DFT results

4H-barium ruthenium trioxide (space group P6$_3$/mmc), substitutional iron impurity at the ruthenium site, 1 in 8 by r²SCAN+rVV10 (remark: doubtful: the cells may be in different spin or electronic states, so their differences needn't come from the stated change) -> energy of substitution -2.4 eV
monoclinic Al2 Cu3 Ga1 Se6 (space group C2), substitutional arsenic impurity at the selenium site (site 4 of 6), 1 in 12 by PET-OMAD-S (machine-learned potential) -> energy of substitution 1.1 eV
trigonal Bi1 Ge2 In1 Te5 (space group P3m1), substitutional silicon impurity at the indium site, 1 in 4 by DFT-HSE06 (remark: doubtful: it includes the strain energy of another functional's geometry) -> energy of substitution 0.8 eV
Ge5Si7 (space group P2), Al substituting for Ge (site 1 of 3), 1 in 10 by DFT-PBEsol -> energy of substitution 0.7 eV
hexagonal Nb3 Se4 (space group P6$_3$/m), substitutional lithium impurity at the niobium site, 1 in 12 by SOGGA (remark: doubtful: it includes the strain energy of another functional's geometry) -> energy of substitution 0.4 eV
Ca3Co2O6 (space group R-3c), Mg substituting for Co (site 1 of 2), 1 in 8 by DFT-PBEsol -> energy of substitution -3.9 eV
GeSb4Se7 (space group P-3m1), Te substituting for Se (site 3 of 4), 1 in 28 by DFT-HSE06 (remark: doubtful: it includes the strain energy of another functional's geometry) -> energy of substitution 0.1 eV
AlB2-type yttrium diboride (space group P6/mmm), substitutional potassium impurity at the yttrium site, 1 in 8 by DFT-HSE06 -> energy of substitution 5.8 eV
trigonal C1 Mo1 N1 Ta1 (space group P-3m1), substitutional boron impurity at the carbon site, 1 in 8 by BLYP (remark: doubtful: it includes the strain energy of another functional's geometry) -> energy of substitution 0.5 eV
alpha-chromium metal, substitutional yttrium, 1 in 32 by DFT-HSE06 -> energy of substitution 4.4 eV
MgPbSSe (space group P-6m2), P substituting for S (next to 6 Mg), 1 in 8 by PET-OMat-S (machine-learned potential) -> energy of substitution 2.3 eV
tetragonal Np1 O1 S1 (space group P4/nmm), substitutional arsenic impurity at the sulfur site, 1 in 8 by DFT-r2SCAN (remark: doubtful: the cells may be in different spin or electronic states, so their differences needn't come from the stated change) -> energy of substitution 1.2 eV
Mg5Sc6Al (space group Cmmm), Zn substituting for Mg (next to 6 Mg and 8 Sc), 1 in 15 by DFT-PBEsol -> energy of substitution -0.5 eV
Pt4Pd3Al (space group C2/m), Ga substituting for Al, 1 in 4 by MACE-MPA-0 (machine-learned potential) -> energy of substitution 0.9 eV
tetragonal titanium(IV) sulfide (space group I4$_1$/amd), substitutional indium impurity at the titanium site, 1 in 8 by LDA+SOC -> energy of substitution 3.8 eV
NiSi2 (space group Fm-3m), Cu substituting for Si, 1 in 32 by AM05 (remark: doubtful: it includes the strain energy of another functional's geometry) -> energy of substitution -0.4 eV